[r2SCAN+rVV10] rock salt AlN with As on 4.17% of the anion sites, Al48N46As2 periodic cell, no epitaxial constraint, relaxed lattice: crystal volume per cation-sublattice site = 17.25 Å3
[r2SCAN+rVV10] Ti-doped Pbcn Hf0.5Zr0.5O2 (12.5 cat.% Ti), 0% biaxial strain relative to the polar phase's (001) plane, lowest-energy orientation for this phase, one Hf14Zr14Ti4O64 SQS cell: crystal volume per cation-sublattice site = 36.32 Å3, (σxx + σyy)/2 with z along the plane normal, tensile positive = 6.0 GPa